Calculated properties

* Cu10SrZr (Pmmm, no. 47), substitutional Zn on the Cu site (site 2 of 5), 1/20 substitution: HSE06 hybrid DFT substitution energy -0.27 eV
* Al12W (Im-3, no. 204), substitutional Na on the Al site, 1/24 substitution: BEEF-vdW substitution energy 1.82 eV
* CdHgSSe (Pm, no. 6), substitutional Sb on the Cd site (site 1 of 2), 1/8 substitution: r2SCAN meta-GGA substitution energy 2.57 eV
* Ir3Ti (P63/mmc, no. 194), substitutional Nb on the Ti site, 1/6 substitution: PET-OMat-S (machine-learned potential) substitution energy 0.31 eV
* Hf2S4Se2Sn (P3m1, no. 156), substitutional P on the S site (site 4 of 4), 1/16 substitution: DFT (PBEsol) (remark: doubtful: it includes the strain energy of another functional's geometry) substitution energy 2.46 eV
* Pd2Zn3 (R-3m, no. 166), substitutional Ga on the Zn site (next to 6 Pd and 8 Zn), 1/21 substitution: MS1 (remark: doubtful: it includes the strain energy of another functional's geometry) substitution energy -0.48 eV
* inverse Heusler CoFe2Si, substitutional Rh on the Co site, 1/8 substitution: MS0 (remark: doubtful: it includes the strain energy of another functional's geometry) substitution energy -0.09 eV
* Mg5Y3 (Cmmm, no. 65), substitutional Ca on the Mg site (site 3 of 3), 1/20 substitution: r2SCAN+SOC (remark: doubtful: it includes the strain energy of another functional's geometry) substitution energy 0.79 eV
* Pt2SSe2Te (Pm, no. 6), substitutional P on the Te site (site 2 of 2), 1/4 substitution: r2SCAN+D3(BJ) substitution energy 0.25 eV
* AlB2-type B2Ti (P6/mmm, no. 191), substitutional Al on the Ti site, 1/8 substitution: MS0 (remark: doubtful: it includes the strain energy of another functional's geometry) substitution energy 3.38 eV
* As2Te3 (P-1), S substituting for As, 1 in 14: rVV10 substitution energy 0.57 eV
* infinite-layer CaCuO2, substitutional F on the O site, 1/16 substitution: HSE06 hybrid DFT (remark: doubtful: it includes the strain energy of another functional's geometry) substitution energy -1.62 eV
* FePt6Cu (P4/mmm), Zn substituting for Fe, 1 in 4: DFT (PBEsol) substitution energy -0.50 eV
* Au3GaMg4 (P4/mmm, no. 123), substitutional Si on the Ga site, 1/4 substitution: PET-OMAD-S (machine-learned potential) substitution energy 0.51 eV
* ordered In0.5Ga0.5Se (Pmm2, no. 25), substitutional Cd on the Ga site (site 2 of 2), 1/8 substitution: DFT-LDA (remark: doubtful: it includes the strain energy of another functional's geometry) substitution energy 0.90 eV
* AuMgSc2 (P4/mmm, no. 123), substitutional Mn on the Mg site, 1/8 substitution: HSE06 hybrid DFT substitution energy 1.60 eV
* La2PtSe (R-3m, no. 166), substitutional S on the Se site, 1/7 substitution: r2SCAN meta-GGA substitution energy -0.19 eV
* Au2NiSc3 (P4/mmm, no. 123), substitutional Cd on the Au site, 1/8 substitution: DFT-LDA (remark: doubtful: it includes the strain energy of another functional's geometry) substitution energy 1.04 eV
* CoNi4Pt4 (I4/mmm, no. 139), substitutional Ag on the Ni site, 1/12 substitution: DFT (PBEsol) substitution energy 0.75 eV
* CaFeMnSi2 (I-4m2, no. 119), substitutional Pt on the Fe site, 1/5 substitution: DFT (PBEsol) substitution energy -1.46 eV
* monoclinic LaNbO4, substitutional Ca on the La site, 1/4 substitution: PET-OMat-S+D3(BJ) (machine-learned potential) substitution energy 3.71 eV
* CHf2Mg (R-3m, no. 166), substitutional Si on the C site, 1/13 substitution: r2SCAN+SOC (remark: doubtful: it includes the strain energy of another functional's geometry) substitution energy 2.85 eV
* C6Si5Sn (P-4m2, no. 115), substitutional Bi on the Sn site, 1/4 substitution: PET-OMAD-S (machine-learned potential) substitution energy 2.23 eV
* Y3RuO7 (C2221), Co substituting for Ru, 1 in 4: r2SCAN meta-GGA (remark: not the ground state; doubtful) substitution energy 1.72 eV
* 2H ε-GaSe, substitutional Mg on the Ga site (site 1 of 2), 1/16 substitution: rev-vdW-DF2 substitution energy -0.01 eV
* Ba2Bi2Zn (C2/c, no. 15), substitutional Hg on the Zn site, 1/6 substitution: optB88-vdW (remark: doubtful: it includes the strain energy of another functional's geometry) substitution energy 0.31 eV
* CGa6Ta10 (P-31m, no. 162), substitutional Pb on the Ga site, 1/12 substitution: r2SCAN meta-GGA substitution energy 2.31 eV
* AlCuTi (Amm2, no. 38), substitutional Ag on the Cu site (site 2 of 3), 1/12 substitution: r2SCAN+rVV10 (remark: doubtful: it includes the strain energy of another functional's geometry) substitution energy 0.75 eV
* Ag2In (P-62m), Cd substituting for In (site 1 of 2), 1 in 9: DFT-LDA (remark: doubtful: it includes the strain energy of another functional's geometry) substitution energy -0.25 eV
* Hf3Zr3CN3 (P1), Ti substituting for Zr (next to 2 C and 4 N), 1 in 9: r2SCAN+SOC (remark: doubtful: it includes the strain energy of another functional's geometry) substitution energy 0.50 eV
* As3La2Pd4Te (C222, no. 21), substitutional Pb on the As site (5-fold site), 1/9 substitution: PET-OMat-S (machine-learned potential) substitution energy 1.07 eV
* AlPdPt2 (P4/mbm, no. 127), substitutional Ga on the Al site, 1/8 substitution: rev-vdW-DF2 (remark: doubtful: it includes the strain energy of another functional's geometry) substitution energy 0.91 eV